| formula | system | method | remark | result |
|---|---|---|---|---|
| HfO2:Sr (Pca2₁, 3.12% cation-site substitution, 1.56% of O sites vacant for charge balance) | clamped to the polar phase's (111) plane at -3% biaxial strain, in its own lowest orientation, one quasi-random Hf31SrO63 cell | r2SCAN+rVV10 | - | Sr effective coordination number 6.3; average bond distance of Sr to its bonded neighbors 2.412 Å; Hf effective coordination number 6.7; average bond distance of Hf to its bonded neighbors 2.106 Å; O effective coordination number 3.4; average bond distance of O to its bonded neighbors 2.108 Å |
| ZrO2:Sr (Pca2₁, 3.12% cation-site substitution, 1.56% of O sites vacant for charge balance) | clamped to the polar phase's (111) plane at 0% biaxial strain, in its own lowest orientation, one quasi-random Zr31SrO63 cell | r2SCAN+rVV10 | - | Sr effective coordination number 6.3; average bond distance of Sr to its bonded neighbors 2.443 Å; Zr effective coordination number 6.6; average bond distance of Zr to its bonded neighbors 2.143 Å; O effective coordination number 3.3; average bond distance of O to its bonded neighbors 2.144 Å |
| Hf0.5Zr0.5O2:Sr (Pca2₁, 3.12% cation-site substitution, 1.56% of O sites vacant for charge balance) | (111) film at -3% biaxial strain, one quasi-random Zr16Hf15SrO63 cell | r2SCAN+rVV10 | - | Sr effective coordination number 6.3; average bond distance of Sr to its bonded neighbors 2.417 Å; Hf effective coordination number 6.6; average bond distance of Hf to its bonded neighbors 2.106 Å; Zr effective coordination number 6.7; average bond distance of Zr to its bonded neighbors 2.122 Å |
| perovskite cell of 4 SrTiO3 units with 1 of its strontium atoms replaced by barium | (001) film at -1% biaxial strain, space group P4mm | r2SCAN+rVV10 | not checked against measurements; for one orientation of the dopants | effective coordination number (ECoN) of Sr 11.9; maximum Sr displacement from the ideal position 0.10 Å; average length of the bonds to titanium 1.943 Å; min. Ti bond length 1.853 Å; effective coordination number (ECoN) of Ti 5.8; maximum Ti displacement from the ideal position 0.13 Å |